Relaxed structures from a DFT study of W on In's site next to interstitial O in InGaZnO4 (P2/m)

They can include metastable forms and reference structures, such as a clean host or a free molecule. Learned potentials proposed many of the starting structures, and made any amorphous part.

A periodic cell (Ga24In23O97WZn24, net moment 1 μB), relaxed in HSE06:
169
Lattice="-6.6269 -7.6318 8.5523 -6.6422 7.5823 -8.6074 -3.3892 -9.5682 -8.6349" pbc="T T T"
O -9.95 -1.939 -14.948
O -13.358 -5.795 -12.826
O -6.726 -5.813 -12.795
O -8.373 -2.941 -12.819
O -10.019 -0.067 -12.799
O -10.009 -5.782 -12.694
O -11.661 -2.913 -12.706
O -8.314 2.82 -12.646
In -11.687 -4.834 -11.711
In -8.368 -4.833 -11.681
In -10.007 -1.977 -11.701
In -6.703 -1.974 -11.723
In -8.377 0.898 -11.604
O -11.719 -6.73 -10.697
O -6.751 -3.882 -10.66
O -8.389 -1.058 -10.65
O -8.364 -6.732 -10.569
O -10.03 -3.868 -10.596
Zn -11.688 -6.711 -8.692
Zn -5.055 -6.72 -8.663
Ga -10.016 -3.867 -8.666
Zn -6.711 -3.869 -8.691
Zn -8.339 -1.02 -8.682
Ga -13.348 -9.611 -8.638
Ga -8.398 -6.747 -8.62
Ga -5.04 -1.012 -8.589
Ga -6.67 1.846 -8.593
Ga -8.319 4.707 -8.586
O -13.404 -7.734 -8.47
O -6.748 -7.725 -8.467
O -8.43 -4.831 -8.455
O -10.011 -7.676 -8.397
O -10.068 -2 -8.395
O -6.712 3.729 -8.394
O -4.989 -4.773 -8.295
O -11.62 -4.741 -8.342
O -6.637 -1.94 -8.251
O -8.27 0.923 -8.311
O -8.404 -6.757 -6.64
O -13.367 -9.622 -6.501
O -9.91 -9.6 -6.475
O -15.024 -6.764 -6.508
O -11.624 -6.63 -6.468
O -11.699 -1.031 -6.471
O -6.735 -9.571 -6.416
O -10.015 -3.899 -6.398
O -3.409 -3.872 -6.425
O -5.046 -1.013 -6.439
O -6.696 1.835 -6.444
O -8.34 4.694 -6.428
O -4.985 -6.674 -6.317
O -13.25 -3.827 -6.346
O -6.629 -3.839 -6.298
O -8.267 -0.956 -6.329
O -9.908 1.885 -6.345
O -4.907 4.759 -6.328
Ga -14.963 -10.55 -6.204
Ga -8.318 -10.525 -6.182
Ga -11.632 -4.788 -6.176
Zn -11.651 -10.524 -6.073
Zn -5.028 -10.508 -6.087
Zn -13.288 -7.685 -6.061
Ga -10.063 -7.709 -6.123
Zn -6.731 -7.635 -6.053
Ga -3.352 -7.639 -6.136
Zn -8.337 -4.865 -6.055
Ga -5.008 -4.792 -6.124
Zn -9.981 -1.955 -6.08
Ga -6.654 -1.942 -6.15
Ga -8.292 0.917 -6.116
Zn -3.345 -1.935 -6.044
Zn -4.992 0.921 -6.033
Zn -6.63 3.773 -6.039
O -11.026 -8.271 -4.527
O -9.084 -7.133 -4.42
O -8.382 -10.49 -4.213
O -11.625 -4.864 -4.203
O -5.002 -4.792 -4.164
O -13.279 -1.971 -4.206
O -6.649 -1.915 -4.203
O -8.31 0.927 -4.179
O -9.995 -13.4 -4.098
O -11.737 -10.722 -4.12
O -13.495 -7.667 -4.106
O -9.949 -1.935 -4.086
O -3.31 -1.909 -4.061
O -11.595 0.913 -4.074
O -4.973 0.946 -4.055
O -6.627 -7.584 -4.006
O -8.229 -4.792 -4.002
In -10.105 -9.609 -3.189
In -11.714 -6.803 -3.183
In -11.697 -12.5 -3.065
In -8.37 -12.424 -3.1
In -6.684 -9.566 -3.112
In -4.959 -6.696 -3.069
In -13.285 -3.887 -3.095
In -9.973 -3.851 -3.102
In -6.624 -3.779 -3.083
In -3.326 -3.814 -3.058
In -11.616 -1.007 -3.072
In -8.309 -0.979 -3.066
In -4.983 -0.963 -3.067
W -8.241 -6.656 -3.013
In -1.659 -0.971 -3.05
In -9.962 1.873 -3.047
In -6.646 1.881 -3.024
In -3.33 1.877 -3.036
O -8.375 -8.476 -2.157
O -9.878 -5.865 -2.153
O -11.694 -14.392 -2.103
O -6.731 -11.46 -2.111
O -11.638 -2.943 -2.095
O -4.999 -2.888 -2.063
O -6.658 -0.055 -2.064
O -8.364 -14.326 -1.975
O -10.007 -11.458 -1.989
O -11.694 -8.661 -1.957
O -5.018 -8.604 -1.959
O -13.267 -5.787 -1.986
O -6.746 -5.798 -1.961
O -3.382 -5.727 -2.032
O -8.301 -2.893 -1.967
O -9.962 -0.042 -1.957
O -3.306 -0.029 -1.953
O -1.665 -2.869 -1.922
Zn -6.694 -11.455 -0.121
Zn -8.346 -8.612 -0.113
Zn -9.98 -5.778 -0.104
Zn -11.617 -2.913 -0.1
Zn -4.978 -2.886 -0.075
Zn -6.624 -0.044 -0.061
Ga -8.364 -14.339 -0.021
Ga -10.014 -11.486 -0.046
Ga -5.035 -8.611 -0.021
Zn -3.337 -5.737 -0.037
Ga -8.322 -2.906 -0.015
Ga -3.312 -0.016 -0.016
O -11.68 -6.754 0.149
Ga -6.676 -5.755 0.063
O -6.697 -3.884 0.149
O -8.401 -12.447 0.156
O -10.035 -9.602 0.157
O -5.07 -6.723 0.164
O -9.916 -3.854 0.233
O -8.361 -1.031 0.166
O -1.714 -0.993 0.231
O -9.971 -15.26 0.266
O -6.648 -9.516 0.257
O -8.274 -6.686 0.281
O -3.275 -3.798 0.324
O -11.562 -0.976 0.282
O -4.878 -0.962 0.289
O -6.693 -5.762 2.142
O -8.341 -2.928 2.106
O -9.897 -5.722 2.237
O -8.253 -8.568 2.254
O -4.914 -2.84 2.28
Zn -8.322 -12.422 2.525
Ga -6.647 -9.537 2.462
Ga -8.295 -6.692 2.47
Ga -9.93 -3.842 2.465
Ga -3.299 -3.809 2.479
Zn -4.98 -6.686 2.562
Zn -6.64 -3.812 2.566
O -8.287 -6.693 4.395
In -6.623 -5.739 5.54
O -6.65 -7.658 6.525
Zn -6.622 -7.628 8.513

A periodic cell (Ga24In23O97WZn24, charge +1), relaxed in HSE06:
169
Lattice="-6.6269 -7.6318 8.5523 -6.6422 7.5823 -8.6074 -3.3892 -9.5682 -8.6349" pbc="T T T"
O -9.973 -1.942 -14.796
O -7.955 -2.673 -12.923
O -13.239 -5.752 -12.789
O -8.312 2.826 -12.644
O -9.965 -3.85 -12.492
In -8.184 -4.733 -11.959
In -9.842 -1.87 -11.936
W -11.564 -4.779 -11.782
In -8.306 0.934 -11.628
O -11.805 -6.591 -10.736
O -8.411 -6.584 -10.747
O -6.708 -3.871 -10.698
O -8.361 -1.024 -10.681
O -10.712 -4.277 -10.296
Ga -8.419 -6.685 -8.754
Zn -11.709 -6.721 -8.73
Zn -5.067 -6.713 -8.697
Zn -13.328 -3.94 -8.735
Zn -6.727 -3.863 -8.703
Ga -11.64 -1.094 -8.722
Zn -8.355 -1.027 -8.684
Ga -13.336 -9.606 -8.632
Ga -6.748 -9.558 -8.637
Ga -6.687 1.847 -8.56
O -13.398 -7.715 -8.513
O -6.827 -7.663 -8.53
O -9.988 -7.619 -8.52
O -8.479 -4.825 -8.501
O -10.059 -2.079 -8.486
Ga -5.025 -1.002 -8.538
Ga -10.131 -3.949 -8.423
O -6.704 3.745 -8.363
O -5.007 -4.774 -8.312
O -6.635 -1.928 -8.305
O -8.29 0.915 -8.299
O -11.731 -4.87 -8.082
O -13.298 -9.586 -6.607
O -6.746 -9.546 -6.495
O -15 -6.78 -6.504
O -8.424 -6.739 -6.489
O -11.682 -1.071 -6.473
O -8.355 4.71 -6.512
O -9.926 -9.508 -6.39
O -4.999 -6.677 -6.367
O -10.05 -3.904 -6.409
O -3.421 -3.891 -6.435
O -6.647 -3.831 -6.355
O -5.062 -1.027 -6.423
O -6.712 1.828 -6.438
O -11.574 -6.75 -6.286
O -13.287 -3.821 -6.268
O -8.282 -0.971 -6.349
O -9.909 1.898 -6.308
Ga -14.918 -10.509 -6.223
Ga -3.357 -7.621 -6.193
Zn -11.642 -10.519 -6.072
Ga -8.32 -10.505 -6.147
Zn -5.054 -10.514 -6.138
Ga -9.973 -7.66 -6.055
Zn -6.722 -7.632 -6.052
Ga -11.687 -4.85 -6.095
Ga -5.029 -4.795 -6.145
Ga -6.671 -1.947 -6.133
Zn -3.337 -1.948 -6.051
Ga -8.306 0.911 -6.097
Zn -6.66 3.785 -6.105
O -4.923 4.765 -6.134
Zn -13.305 -7.698 -6.046
Zn -8.337 -4.83 -6.028
Zn -9.984 -1.955 -6.028
Zn -4.994 0.923 -6.042
O -13.233 -13.422 -4.299
O -5.513 -10.844 -4.175
O -8.375 -10.513 -4.195
O -3.343 -7.568 -4.24
O -11.64 -4.809 -4.176
O -5.023 -4.803 -4.203
O -6.672 -1.952 -4.195
O -13.292 -1.938 -4.184
O -8.34 0.861 -4.151
O -9.973 -13.385 -4.133
O -11.563 -10.516 -4.096
O -9.959 -7.664 -4.144
O -6.664 -7.666 -4.065
O -13.248 -7.598 -4.066
O -8.302 -4.808 -4.059
O -9.953 -1.949 -4.06
O -3.308 -1.915 -4.07
O -11.595 0.917 -4.093
O -4.986 0.954 -4.059
O -7.155 3.524 -4.145
In -11.611 -12.433 -3.1
In -8.337 -12.444 -3.131
In -9.97 -9.574 -3.053
In -5.008 -6.707 -3.089
In -13.301 -3.85 -3.088
In -9.971 -3.854 -3.065
In -6.655 -3.852 -3.072
In -3.349 -3.834 -3.065
In -11.623 -0.992 -3.083
In -4.994 -0.984 -3.093
In -9.971 1.863 -3.065
In -3.326 1.895 -3.066
In -6.728 -9.574 -3.026
In -13.195 -9.517 -3.047
In -11.621 -6.687 -3.046
In -8.312 -6.705 -3.027
In -8.317 -1.017 -3.034
In -1.684 -0.958 -3.036
In -6.678 1.823 -2.997
O -11.694 -14.362 -2.134
O -6.621 -11.655 -2.121
O -4.921 -8.721 -2.106
O -3.378 -5.757 -2.072
O -11.653 -2.907 -2.085
O -5.016 -2.893 -2.081
O -6.658 -0.068 -2.058
O -8.385 -14.341 -2.004
O -9.967 -11.489 -1.966
O -8.338 -8.633 -2.034
O -9.986 -5.752 -2.044
O -11.597 -8.599 -1.934
O -6.637 -5.762 -1.949
O -13.288 -5.744 -1.945
O -8.305 -2.923 -1.942
O -1.683 -2.86 -1.916
O -9.976 -0.045 -1.939
O -3.341 -0.005 -1.95
Ga -8.361 -14.343 -0.058
Zn -9.974 -5.757 -0.063
Zn -3.345 -5.751 -0.086
Zn -11.636 -2.898 -0.132
Zn -4.984 -2.88 -0.099
Ga -10.019 -11.497 -0.023
Zn -8.308 -8.633 -0.041
Ga -6.644 -5.778 -0.006
Ga -8.295 -2.895 -0.001
Ga -1.701 -2.869 0.018
Zn -6.625 -0.012 -0.05
O -5.044 -6.805 0.126
O -8.329 -1.023 0.137
O -8.406 -12.467 0.164
O -10.042 -9.616 0.193
O -6.585 -9.585 0.176
O -11.693 -6.75 0.19
O -6.685 -3.889 0.195
O -1.732 -0.961 0.21
O -9.969 -15.28 0.279
O -8.256 -6.678 0.29
O -9.933 -3.791 0.325
O -3.299 -3.817 0.302
O -11.588 -0.975 0.347
O -4.926 -0.956 0.319
O -6.657 -5.781 2.127
O -8.305 -2.885 2.122
O -8.224 -8.586 2.211
O -9.888 -5.724 2.227
O -4.884 -2.822 2.32
Ga -8.27 -6.695 2.431
Ga -9.904 -3.831 2.39
Zn -8.335 -12.427 2.523
Ga -6.627 -9.55 2.498
Zn -4.967 -6.72 2.528
Zn -6.606 -3.83 2.513
Ga -3.284 -3.802 2.476
O -8.299 -6.699 4.37
In -6.638 -5.732 5.494
O -6.66 -7.637 6.511
Zn -6.637 -7.637 8.468

A periodic cell (Ga24In23O97WZn24, charge +2, net moment 1 μB), relaxed in HSE06:
169
Lattice="-6.6269 -7.6318 8.5523 -6.6422 7.5823 -8.6074 -3.3892 -9.5682 -8.6349" pbc="T T T"
O -9.941 -1.942 -14.958
O -13.365 -5.794 -12.833
O -6.714 -5.807 -12.806
O -8.367 -2.939 -12.829
O -10.02 -0.07 -12.806
O -10.005 -5.787 -12.721
O -11.657 -2.915 -12.736
O -8.307 2.816 -12.644
In -11.687 -4.842 -11.75
In -8.37 -4.837 -11.717
In -10.011 -1.98 -11.729
In -6.736 -1.993 -11.687
In -8.379 0.889 -11.647
O -11.708 -6.73 -10.713
O -6.746 -3.899 -10.675
O -8.404 -1.047 -10.661
O -8.363 -6.725 -10.585
O -10.036 -3.871 -10.63
Zn -11.69 -6.705 -8.732
Ga -8.355 -6.716 -8.666
Zn -5.037 -6.716 -8.682
Ga -10.028 -3.862 -8.722
Zn -6.701 -3.862 -8.705
Zn -8.355 -1.014 -8.682
Ga -13.335 -9.614 -8.645
Ga -14.99 -6.758 -8.626
Ga -5.047 -1.016 -8.55
Ga -6.691 1.855 -8.556
O -13.38 -7.731 -8.45
O -6.734 -7.726 -8.471
O -8.438 -4.803 -8.46
O -9.983 -7.663 -8.383
O -10.092 -2.006 -8.42
O -6.715 3.74 -8.386
O -11.598 -4.759 -8.317
O -4.998 -4.778 -8.269
O -8.292 0.924 -8.294
O -6.653 -1.942 -8.248
O -8.345 -6.714 -6.671
O -13.345 -9.626 -6.503
O -15.01 -6.768 -6.487
O -11.714 -1.018 -6.494
O -5.041 -1.01 -6.459
O -6.694 1.826 -6.458
O -9.931 -9.551 -6.429
O -6.751 -9.564 -6.372
O -11.583 -6.663 -6.416
O -3.405 -3.869 -6.426
O -9.932 1.89 -6.352
O -8.351 4.689 -6.435
Ga -9.982 -7.662 -6.344
O -4.975 -6.676 -6.297
O -10.017 -3.892 -6.317
O -13.217 -3.841 -6.309
O -6.625 -3.83 -6.274
O -8.278 -0.957 -6.338
O -4.898 4.759 -6.337
Ga -14.953 -10.55 -6.22
Ga -8.336 -10.498 -6.156
Ga -3.343 -7.642 -6.151
Ga -6.665 -1.935 -6.158
Zn -11.649 -10.551 -6.092
Zn -5.029 -10.51 -6.121
Zn -13.291 -7.688 -6.084
Zn -6.699 -7.633 -6.107
Ga -11.609 -4.81 -6.145
Zn -8.327 -4.827 -6.12
Ga -5.01 -4.794 -6.125
Zn -9.997 -1.939 -6.102
Ga -8.311 0.921 -6.138
Zn -6.631 3.778 -6.065
Zn -3.346 -1.938 -6.014
Zn -4.997 0.921 -6.017
O -9.162 -7.198 -4.471
O -10.861 -8.176 -4.355
O -8.392 -10.447 -4.153
O -5.013 -4.798 -4.157
O -13.275 -1.967 -4.191
O -6.655 -1.915 -4.211
O -8.313 0.933 -4.2
O -9.993 -13.387 -4.09
O -11.706 -10.637 -4.111
O -13.407 -7.691 -4.099
O -11.592 -4.899 -4.134
O -9.96 -1.907 -4.101
O -11.604 0.915 -4.06
O -4.965 0.943 -4.056
O -6.704 -7.524 -4.015
O -8.221 -4.9 -4.011
O -3.31 -1.915 -4.049
In -6.663 -9.582 -3.155
In -9.978 -3.815 -3.168
In -11.699 -12.494 -3.099
In -8.357 -12.441 -3.087
In -4.962 -6.696 -3.077
In -13.296 -3.871 -3.078
In -6.625 -3.78 -3.107
In -8.312 -0.967 -3.091
In -4.985 -0.966 -3.067
In -9.959 1.871 -3.06
In -6.648 1.88 -3.062
In -10.102 -9.677 -3.031
In -11.776 -6.772 -3.022
W -8.285 -6.682 -3.039
In -3.326 -3.818 -3.042
In -11.62 -0.996 -3.048
In -1.662 -0.969 -3.036
In -3.323 1.877 -3.041
O -11.697 -14.382 -2.112
O -6.719 -11.455 -2.118
O -8.423 -8.358 -2.148
O -9.798 -5.989 -2.144
O -11.623 -2.954 -2.098
O -5.015 -2.889 -2.065
O -6.665 -0.047 -2.08
O -8.35 -14.33 -1.967
O -10.008 -11.512 -1.952
O -5.068 -8.61 -2.005
O -13.323 -5.771 -1.957
O -6.832 -5.846 -2.012
O -3.384 -5.738 -2.044
O -8.327 -2.934 -2.022
O -9.949 -0.038 -1.957
O -3.317 -0.029 -1.955
O -11.712 -8.676 -1.923
O -1.672 -2.865 -1.91
Zn -6.674 -11.472 -0.127
Zn -11.616 -2.911 -0.101
Zn -4.991 -2.871 -0.075
Zn -6.627 -0.054 -0.099
Ga -10.007 -11.505 0.002
Zn -8.343 -8.62 -0.007
Ga -5.058 -8.613 -0.038
Zn -9.979 -5.786 -0.005
Zn -3.354 -5.731 -0.047
Ga -8.323 -2.923 -0.047
Ga -1.69 -2.873 0.034
Ga -3.322 -0.017 -0.032
O -10.031 -9.609 0.118
O -11.685 -6.746 0.098
O -5.092 -6.726 0.1
Ga -6.685 -5.762 0.085
O -6.704 -3.897 0.103
O -8.345 -1.051 0.148
O -8.381 -12.452 0.179
O -6.653 -9.539 0.236
O -9.911 -3.861 0.214
O -1.729 -0.984 0.246
O -9.959 -15.25 0.275
O -8.274 -6.694 0.308
O -3.298 -3.791 0.327
O -11.55 -0.972 0.279
O -4.896 -0.941 0.31
O -6.685 -5.756 2.141
O -8.332 -2.935 2.104
O -9.898 -5.726 2.231
O -8.246 -8.582 2.252
O -4.931 -2.809 2.3
Zn -8.307 -12.419 2.526
Ga -6.632 -9.55 2.488
Ga -8.285 -6.695 2.486
Ga -9.927 -3.839 2.459
Ga -3.317 -3.802 2.468
Zn -4.982 -6.687 2.584
Zn -6.634 -3.811 2.579
O -8.284 -6.696 4.398
In -6.622 -5.735 5.555
O -6.657 -7.655 6.541
Zn -6.621 -7.627 8.525

A periodic cell (Ga24In23O97WZn24, charge +3), relaxed in HSE06:
169
Lattice="-6.6269 -7.6318 8.5523 -6.6422 7.5823 -8.6074 -3.3892 -9.5682 -8.6349" pbc="T T T"
Zn -10.046 -2.008 -17.153
O -9.959 -1.874 -15.024
Ga -8.334 -2.917 -14.711
O -13.308 -5.788 -12.823
O -8.379 -2.894 -12.789
O -6.747 -5.878 -12.7
O -9.999 -5.772 -12.677
O -11.615 -2.9 -12.687
O -10 -0.072 -12.666
O -8.304 2.774 -12.658
In -11.656 -4.825 -11.681
In -8.367 -4.818 -11.664
In -9.999 -1.988 -11.578
In -6.686 -1.944 -11.638
In -8.311 0.903 -11.554
O -11.715 -6.756 -10.699
O -6.663 -3.914 -10.727
O -8.346 -1.035 -10.612
O -8.428 -6.719 -10.515
O -10.005 -3.884 -10.528
Zn -11.684 -6.735 -8.709
Zn -6.668 -3.871 -8.741
Ga -6.741 -9.617 -8.589
Ga -8.392 -6.733 -8.575
Zn -5.062 -6.73 -8.56
Ga -10.026 -3.879 -8.582
Zn -8.324 -1.007 -8.63
Ga -5.005 -0.996 -8.595
Ga -6.651 1.861 -8.558
O -13.412 -7.735 -8.493
O -6.751 -7.711 -8.514
Ga -14.985 -6.751 -8.547
Ga -8.317 4.68 -8.543
O -8.394 -4.84 -8.404
O -10.078 -1.985 -8.383
O -6.681 3.745 -8.368
O -9.994 -7.667 -8.312
O -11.641 -4.799 -8.316
O -4.963 -4.809 -8.335
O -6.601 -1.944 -8.305
O -8.274 0.957 -8.274
O -15.136 -6.831 -6.577
O -13.398 -9.61 -6.525
O -6.728 -9.601 -6.505
O -8.374 -6.775 -6.497
O -10.052 -3.899 -6.469
O -3.385 -3.88 -6.461
O -5.017 -1.017 -6.462
O -9.967 -9.549 -6.392
O -11.637 -6.699 -6.375
O -4.895 -6.739 -6.441
O -11.714 -0.975 -6.385
O -8.241 -0.97 -6.373
O -6.679 1.844 -6.43
O -8.337 4.707 -6.443
O -13.275 -3.82 -6.341
O -6.577 -3.841 -6.349
O -9.941 1.871 -6.274
O -4.885 4.776 -6.273
Ga -8.361 -10.528 -6.203
Ga -10.009 -7.671 -6.179
Ga -11.663 -4.811 -6.18
Ga -4.972 -4.8 -6.161
Ga -6.621 -1.95 -6.187
Ga -8.288 0.916 -6.174
Zn -11.679 -10.539 -6.145
Zn -13.327 -7.699 -6.069
Zn -8.319 -4.811 -6.129
Zn -9.985 -1.941 -6.133
Zn -5.042 -10.523 -6.034
Zn -6.685 -7.679 -6.04
Zn -3.331 -1.942 -6.044
Zn -4.969 0.915 -6.027
Zn -6.617 3.779 -6.027
Ga -3.371 -7.663 -5.877
O -8.338 -10.47 -4.259
O -10.001 -7.65 -4.242
O -4.993 -4.874 -4.23
O -11.669 -4.816 -4.236
O -6.658 -1.952 -4.24
O -8.292 0.897 -4.224
O -11.648 -10.43 -4.139
O -13.33 -7.656 -4.103
O -6.62 -7.625 -4.088
O -8.312 -4.809 -4.148
O -3.348 -1.977 -4.054
O -9.963 -1.919 -4.145
O -5.02 0.909 -4.038
O -9.881 -13.596 -3.933
In -11.672 -12.406 -3.377
In -8.302 -12.344 -3.214
In -9.994 -3.862 -3.187
In -6.658 -3.867 -3.19
In -10.004 -9.547 -3.111
In -6.666 -9.544 -3.107
In -11.649 -6.719 -3.115
In -8.34 -6.7 -3.12
In -13.288 -3.888 -3.091
In -3.366 -3.886 -3.087
In -11.602 -1.019 -3.145
In -8.305 -0.998 -3.142
In -5.036 -1.022 -3.073
In -9.874 1.862 -3.149
In -6.664 1.865 -3.052
In -5.029 -6.7 -2.962
In -1.759 -1.105 -2.935
In -3.479 1.857 -2.905
O -11.563 -14.507 -2.183
O -8.365 -14.352 -2.056
O -10.015 -11.521 -2.087
O -6.708 -11.467 -2.111
O -8.347 -8.616 -2.129
O -10.007 -5.738 -2.124
O -11.637 -2.899 -2.105
O -8.327 -2.904 -2.073
O -5.05 -2.948 -2.094
O -6.705 -0.072 -2.054
O -11.643 -8.602 -1.985
O -13.272 -5.766 -1.955
O -6.692 -5.71 -1.979
O -3.365 -5.741 -2.028
O -9.974 -0.047 -1.994
O -5.032 -8.627 -1.937
O -1.683 -2.942 -1.89
O -3.404 -0.088 -1.88
O -9.924 -15.252 -0.428
Zn -8.324 -8.644 -0.164
Zn -9.995 -5.714 -0.16
Ga -8.315 -2.896 -0.212
Ga -10.009 -11.505 -0.132
Zn -6.681 -11.444 -0.12
Ga -6.654 -5.717 -0.057
Zn -11.589 -2.919 -0.108
Zn -5.011 -2.898 -0.124
Zn -6.655 -0.041 -0.071
Ga -5.038 -8.59 0.001
Zn -3.352 -5.731 -0.042
Ga -9.983 -0.058 -0.04
O -8.393 -12.476 0.101
O -10.027 -9.637 0.107
O -5.058 -6.722 0.102
O -1.702 -1 0.144
O -11.663 -6.74 0.173
O -8.283 -6.677 0.205
O -6.755 -3.818 0.199
O -8.386 -1.077 0.222
O -11.587 -0.976 0.246
O -6.625 -9.519 0.32
O -9.839 -3.783 0.357
O -3.309 -3.79 0.368
O -4.951 -0.987 0.353
O -6.659 -5.757 1.986
Ga -8.278 -6.679 2.175
O -8.255 -8.535 2.262
O -9.864 -5.72 2.262
O -4.944 -2.859 2.383
Zn -8.331 -12.408 2.531
Ga -6.656 -9.518 2.47
Ga -9.909 -3.849 2.499
Ga -3.309 -3.81 2.465
Zn -5.034 -6.643 2.647
Zn -6.62 -3.888 2.573
O -8.305 -2.937 2.612
O -7.489 -6.225 4.32
O -6.679 -9.508 4.455
O -8.688 -6.927 4.516
O -5.059 -6.521 4.702
W -6.536 -5.664 5.985
O -6.71 -7.473 6.451

A periodic cell (Ga24In23O97WZn24, charge +2, net moment 1 μB), relaxed in HSE06:
169
Lattice="-6.6269 -7.6318 8.5523 -6.6422 7.5823 -8.6074 -3.3892 -9.5682 -8.6349" pbc="T T T"
O -9.967 -1.869 -15.05
Ga -8.347 -2.912 -14.741
O -13.303 -5.786 -12.821
O -8.386 -2.891 -12.805
O -9.998 -5.776 -12.683
O -6.724 -5.816 -12.745
O -11.613 -2.901 -12.699
O -10.001 -0.073 -12.687
O -8.31 2.764 -12.677
In -11.653 -4.824 -11.687
In -8.366 -4.813 -11.688
In -6.688 -1.957 -11.664
In -10 -1.987 -11.589
In -8.313 0.897 -11.573
O -11.696 -6.749 -10.691
O -6.709 -3.891 -10.682
O -8.344 -1.036 -10.625
O -8.41 -6.705 -10.517
O -10.002 -3.882 -10.534
Zn -11.669 -6.734 -8.705
Zn -6.683 -3.859 -8.693
Ga -6.749 -9.619 -8.58
Ga -14.962 -6.736 -8.591
Ga -8.388 -6.729 -8.573
Zn -5.06 -6.725 -8.635
Ga -10.023 -3.875 -8.585
Zn -8.327 -1.007 -8.636
Ga -5.014 -0.996 -8.595
Ga -6.66 1.852 -8.563
O -13.388 -7.733 -8.451
O -6.759 -7.712 -8.457
Ga -8.328 4.673 -8.545
O -8.404 -4.842 -8.388
O -10.073 -1.985 -8.391
O -6.697 3.732 -8.363
O -9.982 -7.671 -8.303
O -11.628 -4.799 -8.313
O -4.966 -4.797 -8.331
O -6.607 -1.928 -8.288
O -8.279 0.949 -8.273
O -15.137 -6.835 -6.597
O -13.387 -9.623 -6.502
O -6.738 -9.612 -6.489
O -8.384 -6.762 -6.472
O -4.893 -6.731 -6.458
O -10.051 -3.884 -6.459
O -3.395 -3.868 -6.454
O -9.972 -9.556 -6.367
O -11.625 -6.694 -6.364
O -6.587 -3.834 -6.352
O -11.708 -0.978 -6.383
O -8.251 -0.972 -6.356
O -5.028 -1.012 -6.432
O -6.682 1.833 -6.423
O -8.343 4.698 -6.437
O -13.262 -3.825 -6.344
O -9.938 1.866 -6.266
O -4.902 4.778 -6.285
Ga -8.365 -10.54 -6.189
Ga -10.007 -7.676 -6.172
Ga -11.652 -4.809 -6.165
Ga -4.982 -4.803 -6.158
Ga -6.629 -1.943 -6.154
Zn -11.678 -10.561 -6.116
Zn -5.036 -10.523 -6.056
Zn -13.329 -7.697 -6.097
Zn -6.681 -7.677 -6.071
Zn -8.328 -4.803 -6.099
Zn -9.989 -1.937 -6.09
Ga -8.291 0.911 -6.149
Zn -3.327 -1.922 -6.029
Zn -4.965 0.92 -6.016
Zn -6.624 3.772 -6.034
Ga -3.373 -7.663 -5.904
O -8.34 -10.487 -4.243
O -10.005 -7.671 -4.234
O -5.006 -4.864 -4.227
O -11.657 -4.82 -4.224
O -13.333 -1.961 -4.171
O -6.667 -1.953 -4.211
O -8.291 0.893 -4.201
O -11.643 -10.527 -4.117
O -13.324 -7.667 -4.119
O -6.622 -7.631 -4.105
O -8.314 -4.795 -4.119
O -9.971 -1.917 -4.103
O -3.334 -1.964 -4.043
O -5.001 0.927 -4.028
O -9.923 -13.532 -3.923
In -11.675 -12.441 -3.162
In -8.298 -12.356 -3.177
In -10.005 -9.566 -3.108
In -6.665 -9.546 -3.114
In -11.651 -6.727 -3.119
In -8.338 -6.707 -3.127
In -13.296 -3.893 -3.106
In -9.991 -3.855 -3.127
In -6.67 -3.858 -3.125
In -3.363 -3.881 -3.096
In -11.634 -1.015 -3.111
In -8.314 -1.005 -3.083
In -5.022 -1.01 -3.067
In -9.875 1.868 -3.124
In -5.03 -6.7 -2.984
In -6.653 1.866 -3.047
In -1.738 -1.088 -2.907
In -3.442 1.884 -2.909
O -11.644 -14.44 -2.177
O -6.691 -11.459 -2.103
O -8.345 -8.62 -2.126
O -10.008 -5.765 -2.123
O -11.661 -2.912 -2.096
O -5.032 -2.94 -2.091
O -8.294 -14.294 -2.014
O -9.985 -11.493 -2.017
O -11.651 -8.622 -1.994
O -13.28 -5.776 -1.962
O -6.688 -5.738 -1.983
O -3.365 -5.745 -2.039
O -8.333 -2.903 -2
O -6.688 -0.063 -2.048
O -9.97 -0.032 -1.97
O -5.029 -8.624 -1.946
O -1.691 -2.955 -1.889
O -3.406 -0.075 -1.864
O -9.9 -15.238 -0.484
Zn -8.318 -8.634 -0.157
Zn -9.995 -5.733 -0.158
Ga -9.999 -11.484 -0.071
Zn -6.667 -11.44 -0.113
Ga -6.646 -5.724 -0.052
Zn -11.61 -2.917 -0.108
Ga -8.318 -2.909 -0.078
Zn -5.009 -2.903 -0.114
Zn -6.654 -0.045 -0.066
Ga -5.032 -8.592 -0.002
Zn -3.352 -5.737 -0.05
Ga -9.972 -0.054 -0.029
Zn -0.016 -0.027 0.001
O -10.03 -9.609 0.138
O -5.051 -6.728 0.108
O -6.723 -3.845 0.143
O -8.377 -12.453 0.155
O -11.674 -6.749 0.168
O -8.275 -6.674 0.219
O -8.378 -1.05 0.207
O -1.715 -1.011 0.172
O -6.618 -9.516 0.317
O -9.896 -3.814 0.312
O -11.581 -0.97 0.265
O -3.312 -3.803 0.373
O -4.958 -0.992 0.365
O -6.649 -5.746 1.998
Ga -8.268 -6.672 2.204
O -8.246 -8.533 2.252
O -9.865 -5.718 2.26
O -8.304 -2.948 2.278
O -4.95 -2.868 2.381
Zn -8.328 -12.415 2.503
Ga -6.651 -9.522 2.48
Ga -9.918 -3.841 2.483
Ga -3.313 -3.816 2.473
Zn -6.634 -3.886 2.642
Zn -5.033 -6.646 2.664
O -7.493 -6.236 4.324
O -8.705 -6.937 4.492
O -5.047 -6.538 4.712
W -6.494 -5.65 5.963
O -6.705 -7.571 6.457
